Computed values

Crystal & Symmetry & System & Functional & Density of states within about 0.2 eV of the Fermi energy [states/eV per atom] \\
\hline
Zr₃NbC₄ & R3̄m, no. 166 & (112̄0) slab, 8.2 Å slab & r2SCAN & 0.277 \\